* hydroxyl-covered wurtzite-type ZnO(0001) bearing 5.6 bridge-bonded OH groups per square nanometer, Cl atom (in Cl4Ta; bonded to Ta, and to Zn of the surface) of reacted TaCl5 (split into Cl4Ta (on O and Zn) and Cl (on Zn)), coverage 0.92 per nm²: HSE06 ΔSCF on r2SCAN+rVV10 geometries (remark: not checked against measurements; the slab has an unscreened polarization field; other products may be lower) Cl 2p3/2 core-level shift vs. the mean of the 5 Cl atoms bonded to Ta in gas-phase TaCl5 -4.23 eV
* bare TiN(100), Cl atom (bonded to Mo, and to Ti of the surface; one of 3 alike) of intact adsorbed MoOCl4, coverage 0.86 per nm²: RPBE ΔSCF on r2SCAN+rVV10 geometries (remark: not checked against measurements; partly dissociated, with a bond stretched by over 18%; may be in another magnetic state) Cl 2p3/2 binding energy shift relative to Cl bonded to Mo in gas-phase MoOCl4 (work function of the adsorbate-free surface added) -4.47 eV
* amorphous HfO2 bearing 6.7 OH groups per square nanometer, Cl atom (in Cl2Hf; bonded to Hf, and to Hf of the surface) of the adsorbed product of the step O-H* + O-HfCl3* → (O)2HfCl2* + HCl (earlier: HfCl4 binds at O-H and loses Cl as HCl), coverage 0.84 per nm²: HSE06 ΔSCF on r2SCAN+rVV10 geometries (remark: not checked against measurements; one small patch, and a learned potential made the glass; the product may have lower forms) Cl 2p3/2 core-level shift (CLS) from the line of Cl bound to Hf in gas-phase HfCl4 -2.96 eV
* Ir(111)-(2×2) with 0.25 ML of O in fcc sites, Cl atom (bonded to Si, and to Ir of the surface) of intact adsorbed SiMe2Cl2, coverage 0.98 per nm²: r2SCAN ΔSCF on r2SCAN+rVV10 geometries (remark: not checked against measurements; at best metastable, as a reacted form is lower) core-level Cl 2p3/2 binding-energy shift (relative to Cl bonded to Si in gaseous SiMe2Cl2, after adding the adsorbate-free surface's work function) -0.82 eV, initial-state part of the Cl 2p3/2 shift (relative to Cl bonded to Si in gaseous SiMe2Cl2, after adding the adsorbate-free surface's work function) 1.74 eV, final-state (screening) part of the Cl 2p3/2 shift (relative to Cl bonded to Si in gaseous SiMe2Cl2, after adding the adsorbate-free surface's work function) -2.56 eV
* bare RuAl(110), Cl atom (in Cl3Nb; bonded to Nb; Cl-Nb 2.33 Å) of reacted NbCl5 (split into Cl3Nb (on Al and Ru) and 2 × Cl (on Al and Ru)), coverage 1.00 per nm²: PBEsol ΔSCF on r2SCAN+rVV10 geometries (remark: not checked against measurements; other products may be lower) ΔE_B(Cl 2p3/2) + Φ(adsorbate-free surface), relative to the average over 5 Cl bonded to Nb in gaseous NbCl5 -2.32 eV
* Cl–Si(100)(2×1) with one Si–Cl bond per dimer atom, Cl atom (in Cl2Si; bonded to Si; one of 2 alike) of reacted SiCl2 (turned into Cl3Si (with Cl from the slab, on Si)), coverage 0.85 per nm²: PBEsol ΔSCF on r2SCAN+rVV10 geometries (remark: not checked against measurements; other products may be lower) Cl 2p3/2 core-level shift (CLS) from the line of Cl bound to Si in gas-phase SiCl2 -1.17 eV
* clean Mo(110), Cl atom (in Cl4Ta; bonded to Ta, and to 2 Mo of the surface; one of 2 alike) of the adsorbed product of the step TaCl5 → TaCl4* + Cl*, coverage 0.89 per nm²: PBEsol ΔSCF on r2SCAN+rVV10 geometries (remark: not checked against measurements; the product may have lower forms) ΔE_B(Cl 2p3/2) + Φ(adsorbate-free surface), relative to the average over 5 Cl bonded to Ta in gaseous TaCl5 -1.96 eV
* α-cristobalite SiO2(101) with 4.9 single silanols per nm², Cl atom (in CH3Cl3W; bonded to W; accepting an H bond from O; one of 3 alike) of the adsorbed product of the step O-WCl4* + AlMe3 → O-WMeCl3* + AlMe2Cl (earlier: WCl5 binds at O-H and loses Cl as HCl), coverage 0.61 per nm²: r2SCAN ΔSCF on r2SCAN+rVV10 geometries (remark: not checked against measurements; the product may have lower forms) Cl 2p3/2 core-level shift (CLS) from the line of Cl bound to H in gas-phase HCl -2.93 eV, Cl 2p3/2 BE shift, initial-state part (reference: Cl bonded to H in gas-phase HCl) -0.57 eV, final-state contribution to the Cl 2p3/2 core-level shift relative to Cl bonded to H in gas-phase HCl -2.36 eV
* Ge(100)-(2×1), with one OH and one H on each dimer, and every OH on the same side of the row, Cl atom (in ClF, which has no bond to the surface; bonded to F) of reacted ClF3 (split into ClF (with no bond to the surface) and 2 × F (on Ge)), coverage 0.78 per nm²: PBEsol ΔSCF on r2SCAN+rVV10 geometries (remark: not checked against measurements; other products may be lower; less sure, as electrons probably drifted into a level that the hole pulls down; a charge-transfer final state, so the main line may lie higher) chlorine 2p3/2 core-electron binding energy shift (ΔCEBE) from Cl bonded to 3 F in gaseous ClF3 -8.47 eV
* clean W(110), Cl atom (bonded to Si, and to W of the surface; one of 2 alike) of intact adsorbed Si(nPr)Cl3, coverage 0.88 per nm²: RPBE ΔSCF on r2SCAN+rVV10 geometries (remark: not checked against measurements; at best metastable, as a reacted form is lower) core-level Cl 2p3/2 binding-energy shift (relative to Cl bonded to Si in gaseous Si(nPr)Cl3, after adding the adsorbate-free surface's work function) -0.92 eV
* clean Cu(110), Cl atom (in Cl4Mo; bonded to Mo, and to 2 Cu of the surface; one of 2 alike) of the adsorbed product of the step MoCl5 → MoCl4* + Cl*, coverage 0.93 per nm²: RPBE ΔSCF on r2SCAN+rVV10 geometries (remark: not checked against measurements; the product may have lower forms) Cl 2p3/2 binding energy shift relative to Cl bonded to H in gas-phase HCl (work function of the adsorbate-free surface added) -4.25 eV
* clean α-Al2O3(1-102), Cl atom (bonded to Hf) of intact adsorbed HfCl4, coverage 0.82 per nm²: PBEsol ΔSCF on r2SCAN+rVV10 geometries (remark: not checked against measurements) Cl 2p3/2 core-level shift (CLS) from the line of Cl bound to Hf in gas-phase HfCl4 -2.62 eV
* bare NiAl (110) substrate, Cl atom (bonded to W, and to Al of the surface; Cl-W 2.73 Å, Cl-surface Al 2.26 Å; one of 2 alike) of intact adsorbed WCl6, coverage 1.08 per nm²: PBEsol ΔSCF on r2SCAN+rVV10 geometries (remark: not checked against measurements; partly dissociated, with a bond stretched by over 18%; may be in another magnetic state; at best metastable, as a reacted form is lower) Cl 2p3/2 binding energy shift relative to Cl bonded to W in gas-phase WCl6 (work function of the adsorbate-free surface added) -2.50 eV
* bare β-Ga2O3(010), Cl atom (in Cl2HSi; bonded to Si, and to Ga of the surface) of reacted SiHCl3 (split into Cl2HSi (on Ga and O) and Cl (on Ga)), coverage 0.73 per nm²: HSE06 ΔSCF on r2SCAN+rVV10 geometries (remark: not checked against measurements; the surface is metastable, as it has a lower form; other products may be lower) Cl 2p3/2 core-level shift (CLS) from the line of Cl bound to Si in gas-phase SiHCl3 0.08 eV
* bare GaAs(110), Cl atom (bonded to Ta; one of 5 alike) of intact adsorbed TaCl5, coverage 0.74 per nm²: r2SCAN ΔSCF on r2SCAN+rVV10 geometries (remark: not checked against measurements; less sure, as electrons probably drifted into a level that the hole pulls down) Cl 2p3/2 core-level shift vs. the mean of the 5 Cl atoms bonded to Ta in gas-phase TaCl5 -1.97 eV, screening-induced part of the Cl 2p3/2 core-level shift relative to the average of 5 Cl atoms bonded to Ta in free TaCl5 molecules -1.81 eV
* clean (11-20) surface of the 4H polytype of SiC, Cl atom (bonded to Si of the surface) of reacted SiCl4 (split into Cl3Si (on C and Si) and Cl (on Si)), coverage 0.93 per nm²: PBEsol ΔSCF on r2SCAN+rVV10 geometries (remark: not checked against measurements; other products may be lower) Cl 2p3/2 core-level shift (CLS) from the line of Cl bound to Si in gas-phase SiCl4 -2.46 eV